## CuGdRu (Imma)
DFT-r2SCAN results
magnetic moment at the Gd site: 7.15 Bohr magnetons
magnetic moment at the Ru site: -0.27 Bohr magnetons

## LaYGeS (R3m)
r2SCAN+rVV10 results
Im ε_inter at ħω = 0.5 eV: 19
Im ε_inter at ħω = 0.75 eV: 16
Im ε_inter at ħω = 1 eV: 15
Im ε_inter at ħω = 1.25 eV: 13
Im ε_inter at ħω = 1.5 eV: 12
Im ε_inter at ħω = 2 eV: 8.7

## AmCdHg2 (Fm-3m)
DFT-r2SCAN results
total magnetic moment per atom: 0.00 μB per atom

## La2Ir4ZnP3 (P-4m2)
DFT-r2SCAN results
volume: 17.2 Å3/atom

## Sc2MoInC (P4/mmm)
DFT-r2SCAN results
average Bader charge of Sc: 1.55 e
average Bader charge of Mo: 0.18 e
average Bader charge of In: -1.26 e
average Bader charge of C: -2.03 e

## MgO6Pb2Re (Fm-3m)
DFT-r2SCAN results
colour parameter L*: 53
a* value: 0.00
CIELAB yellow-blue coordinate b*: -10
C* value in CIELAB color space: 10

## Mg3GaSn2 (C2/c)
DFT-r2SCAN results
real dielectric function ε_1(633 nm): -22
imaginary part of the dielectric function at 633 nm: 35

## KO7P2V (P21/c)
r2SCAN+U results
magnetic Curie temperature: 6.6 K
mean-field transition temperature T_MF: 9.7 K
Curie–Weiss temperature: 9.7 K
total magnon bandwidth W_mag: 4.2 meV
quadratic spin-wave dispersion coefficient: 10 meV Å²
exchange stiffness A: 0.06 pJ/m

## InLa12Zn5 (Immm)
DFT-r2SCAN results
mean atoms-in-molecules (AIM) basin volume for La: 31.3 Å^3
mean atoms-in-molecules (AIM) basin volume for Zn: 28.4 Å^3
mean atoms-in-molecules (AIM) basin volume for In: 45.3 Å^3

## BaGaNi (P213)
DFT-r2SCAN results
rigidity modulus: 12.5 GPa
tensile modulus: 34.7 GPa
Poisson's ratio: 0.38
D_calc: 5.98 g cm⁻³
K: 49.9 GPa
universal anisotropy index A^U: 0.01

## YCuZnGe2 (I-4m2)
DFT-r2SCAN results
electric field gradient (EFG) V_zz at yttrium nuclei: 2.12 ×10²¹ V/m²
η_Q(Y): 0.00
electric field gradient (EFG) V_zz at copper nuclei: -1.24 ×10²¹ V/m²
η_Q(Cu): 0.00
magnitude of C_Q(Cu): 6.57 MHz
highest zero-field quadrupole resonance frequency of the Cu nuclei: 3.29 MHz

## LiPbMnCl6 (P-31c)
r2SCAN+U results
average Bader charge of Li: 0.91 e
average Bader charge of Pb: 1.41 e
average Bader charge of Mn: 1.58 e
average Bader charge of Cl: -0.65 e

## Hf3Pd3Sb4 (I-43d)
r2SCAN shifted to the HSE06 gap results
long-wavelength refractive index: 5.01
ε_∞: 25.1
RI at 589 nm: 5.06
absorption threshold for vertical transitions at α = 1 μm⁻¹: 1.29 eV
calculated absorption edge offset above E_g: 0.32 eV
absorption threshold for vertical transitions at α = 10 μm⁻¹: 1.40 eV

## Ba2KNpO5 (Immm)
r2SCAN+U results
E_form: -2.94 eV atom⁻¹

## La2AuGaTe5 (Cmc21)
r2SCAN+rVV10 results
rigidity modulus: 21.9 GPa
tensile modulus: 56.4 GPa
Poisson's ratio: 0.29
D_calc: 7.06 g cm⁻³
K: 41.7 GPa
universal anisotropy index A^U: 0.47

## Ga5In2 (C2/m)
DFT-r2SCAN results
reflectivity at 450 nm: 84 %
reflectivity at 550 nm: 84 %
reflectivity at 633 nm: 83 %
reflectivity at 650 nm: 83 %

## NiSn3F9 (Cc)
r2SCAN+U results
absolute local spin moment on Ni including SOC: 1.74 Bohr magnetons

## Ba2NiTaO6 (Fm-3m)
r2SCAN+U results
logarithmic volume derivative of the magnetic moment: 2.10
K: 138 GPa

## Sc3Mg2In (P-3m1)
DFT-r2SCAN results
volume: 22.7 Å3/atom

## AuMg5Zn4 (P4/mmm)
DFT-r2SCAN results
Au 5d PDOS at E_F (states/eV/Au atom): 0.042
Zn 3d PDOS at E_F (states/eV/Zn atom): 0.004

## Ag2InY6 (Immm)
DFT-r2SCAN results
total magnetic moment per atom: 0.00 μB per atom

## PtScTaO6 (P42nm)
DFT-r2SCAN results
binding energy per atom relative to free atoms (SOC included): 6.23 eV atom⁻¹

## Ti3Al2Sn (Cmmm)
DFT-r2SCAN results
total magnetic moment per atom: 0.00 μB per atom

## Cu4FePd15 (P4/mmm)
DFT-r2SCAN results
electronic density of states at the Fermi level N(E_F): 0.97 per eV per atom

## Ba2Cu2Pd (C2/m)
DFT-r2SCAN results
bare conduction-electron plasma energy E_p: 2.74 eV
smallest eigenvalue of the unscreened plasma frequency tensor: 2.33 eV
lowest-energy plasmon: 6.51 eV
−ε_1/ε_2 at 633 nm: 0.10
percentage of solar radiation absorbed by an opaque slab: 50 %
daylight transmittance of a 10 nm film: 40 %

## Cu4SnTi (F-43m)
DFT-r2SCAN results
average Bader charge of Ti: 1.25 e
average Bader charge of Cu: -0.28 e
average Bader charge of Sn: -0.12 e

## MnPdSb2Ti2 (R3m)
DFT-r2SCAN results
number of 5s electrons per antimony atom in filled states: 1.6
occupied Sb 5s band center relative to the Fermi level: -10.33 eV
number of 5p electrons per antimony atom in filled states: 3.8
occupied Sb 5p band center relative to the Fermi level: -3.67 eV

## L21 Co2CrGe
DFT-r2SCAN results
mean atoms-in-molecules (AIM) basin volume for Co: 11.5 Å^3
mean atoms-in-molecules (AIM) basin volume for Cr: 9.7 Å^3
mean atoms-in-molecules (AIM) basin volume for Ge: 13.3 Å^3

## Ge3Pt2 (P21/m)
DFT-r2SCAN results
bare conduction-electron plasma energy E_p: 4.65 eV
smallest eigenvalue of the unscreened plasma frequency tensor: 3.30 eV
lowest-energy plasmon: 18.63 eV
−ε_1/ε_2 at 633 nm: 0.05
percentage of solar radiation absorbed by an opaque slab: 40 %
daylight transmittance of a 10 nm film: 23 %

## Dy2(SO3)2(SO4)·2H2O (C2/c)
DFT-r2SCAN results
electron effective mass along the c axis: 1.5 m_0
electron m* (∥ b): 2.7 m_0
conduction-band effective mass along the bc-plane normal: 16 m_0

## CsMg4Mn6O15 (Im-3m)
r2SCAN+U results
total magnetic moment per atom: 0.81 μB per atom

## AgGaGeO4 (I-4)
DFT-r2SCAN results
single-crystal elastic constant C11: 111 GPa
single-crystal elastic constant C12: 60.3 GPa
single-crystal elastic constant C13: 65.4 GPa
single-crystal elastic constant C33: 82.8 GPa
single-crystal elastic constant C44: 25.5 GPa
single-crystal elastic constant C66: 26.7 GPa